[r²SCAN+D3(BJ)] Ge₅SiAsP₅ (Cm), two-dimensional (2D) nanosheet, 3L (remark: doubtful): conduction band minimum below the vacuum level = 4.26 eV
[PBEsol] wurtzite magnesium telluride (P6₃mc), Sb-on-Te substitution, 1 of 18 replaced: net spin magnetic moment per cell = 0.998 μB, maximum spin magnetic moment on a single atom = 0.219 μB
[r2SCAN] PdTa2S6, sheet (remark: doubtful): average DOS within approximately ±0.4 eV of the Fermi level = 0.098 states/eV per atom
[LDA] In₃Al₃PAs₅ (P3m1), neutral As-on-In antisite (site 3 of 3), relative to the pure elements, supercell of 36 atoms: E_f = 1.47 eV
[PBE+D3(BJ)] TaMo₂ReS₈ (Imm2), Sb-on-S substitution (site 4 of 4), 6.25% Sb substitution (remark: doubtful: the moment doesn't fit the electron count, so bands are partly filled on this k-mesh): theoretical largest energy gap near the Fermi level = 0.525 eV, theoretical HOMO-LUMO energy gap ΔEHL = 0.000 eV
[WC] ordered GaAs₀.₄Sb₀.₆ (Imm2), (100) surface plane, slab thickness = 4.2 Å: conduction band minimum below the vacuum level = 3.69 eV
[PBE] post-perovskite CaPtO₃, neutral O vacancy (4-fold site), calculated in a cell of 30 atoms: mean radial shift ⟨Δr⟩ of the defect's first neighbours (negative if inward) = -0.057 Å, max. displacement of host atoms = 0.161 Å
[PBEsol] ordered Ga₀.₅Al₁.₅BN₃ (Cm), neutral Ga-on-B antisite (site 1 of 2), relative to the pure elements, supercell of 36 atoms: E_f = 0.84 eV
[PBEsol] W2MoSiGe5 (C2): ΔHf = -0.09 eV per atom
[MACE-MPA-0 (machine-learned potential)] La₄S₅O (Cm): G_VRH = 21.40 GPa, aggregate Young's modulus Y (VRH) = 57.28 GPa, Poisson's ratio (Voigt–Reuss–Hill average) = 0.339, vL (polycrystal) = 4.313 km s⁻¹, transverse wave speed cT in a polycrystalline solid = 2.130 km s⁻¹, elastic Debye temperature θD = 241.0 K
[LDA] palladium diarsenide (C2/c), (001) surface plane, slab thickness = 5.3 Å: theoretical band-gap energy = 0.00 eV
[PBE] HfTaTe4, Sc substituting for Hf in a sheet, 16.7% Sc: z_max − z_min of the atomic positions = 3.639 Å, average nearest-neighbor distance at the 6-coordinate dopant site = 2.885 Å, relative change in area per atom = 0.473 %
[optB86b-vdW] 2H-aluminum phosphide (remark: doubtful: it includes the strain energy of another functional's geometry): ΔHf = -0.65 eV per atom [lab value: AlP (F-43m): formation enthalpy = -164.5 kJ/mol (298 K, relative to white phosphorus)]
[PET-OMat-S+D3(BJ) (machine-learned potential)] HfZr₂GeSi₂N₈ (Pm): maximum zone-centre phonon frequency ω_max of the modelled cell = 986.1 cm⁻¹
[LDA] L10 MnGa, (110) surface plane, slab thickness = 5.6 Å: average nearest-neighbor distance = 2.528 Å, geometric slab thickness excluding atomic radii = 3.979 Å, minimum distance between any two atoms = 2.489 Å
[PBEsol] ordered Sn₀.₂₅Si₀.₂₅Ge₀.₅ (R3m), (112̄0) surface plane, H-terminated 6.2 Å slab: conduction band minimum below the vacuum level = 3.42 eV
[PBEsol] CaAlSi, film with its surfaces parallel to the (112̄0) planes, thickness: approx. 10 Å, indexing: ordered cell, substitution: Ba for outermost Ca: average nearest-neighbor distance = 2.671 Å, z_max − z_min of the atomic positions = 9.434 Å, nearest-neighbour distance from a substitution site to the rest of the slab = 3.173 Å
[LDA] LaNi₂SnSi (I4mm) (remark: doubtful: it includes the strain energy of another functional's geometry): ΔHf = -0.66 eV per atom
[PBEsol] SrAl₄ (I4/mmm), neutral interstitial N, 25-atom simulation cell, Sr-rich chemical potentials: E_f = -1.12 eV
[PBE] hexagonal molybdenum phosphide, (112̄0) surface plane, slab thickness = 11.2 Å (remark: doubtful: it includes the strain energy of another functional's geometry): surface formation energy = 2.46 J/m²
[r2SCAN] SnGe3SSe3 (Pm), neutral Ge vacancy (next to 1 S and 2 Se), 32-atom cell, from the pure elements (remark: doubtful: it includes the strain energy of another functional's geometry): E_f = 1.28 eV
[PBE] gallium arsenide, neutral Ga vacancy, calculated in a cell of 54 atoms: mean radial shift ⟨Δr⟩ of the defect's first neighbours (negative if inward) = -0.202 Å, max. displacement of host atoms = 0.202 Å
[HSE06+D3(BJ)-ATM] W₃Te₅Se, two-dimensional (2D) nanosheet (remark: doubtful): ionization potential (IP) = 4.95 eV
[PBE] Li5NCl2 (P2/m): atomic volume = 14.1 Å³ per atom